Si(100)-(2×1), with one OH and one H on each dimer, and every OH on the same side of the row, reacted BCl3 (split into BCl2HO (with OH from the slab, with no bond to the surface) and Cl (on Si)), coverage 0.85 per nm² by r2SCAN on r2SCAN+rVV10 geometries (remark: other products may be lower) → shift of the vacuum level by the adsorbate (relative to the adsorbate-free surface) 0.74 eV
SiO2(101) (α-cristobalite, single SiOH: 4.9 nm⁻²), adsorbed product of the step O-H* + Ir(EtCp)(cod) → O-Ir(cod)* + EtCpH (cod = 1,5-cyclooctadiene), coverage 0.61 × 10¹⁴ cm⁻² by r2SCAN on r2SCAN+rVV10 geometries (remark: the product may have lower forms) → shift of the vacuum level by the adsorbate (relative to the adsorbate-free surface) -0.47 eV
hydroxylated α-Al2O3(0001), with 15.3 bridging OH per nm², adsorbed product of the step O-H* + SiMe3Cl → O-SiMe3* + HCl, coverage 0.73 per nm² by r2SCAN on r2SCAN+rVV10 geometries (remark: the product may have lower forms) → shift of the vacuum level by the adsorbate (relative to the adsorbate-free surface) 0.28 eV
OH-terminated amorphous HfO2 (6.7 OH nm⁻²), intact adsorbed HfBr4, coverage 0.84 × 10¹⁴ cm⁻² by r2SCAN on r2SCAN+rVV10 geometries (remark: one small patch, and a learned potential made the glass) → shift of the vacuum level by the adsorbate (relative to the adsorbate-free surface) 1.49 eV